r2SCAN predicts that trigonal ScHfCu2Sn2 in P3m1, trigonal has an ε2^inter(3 eV) of 16 and an ε2^inter(5 eV) of 12.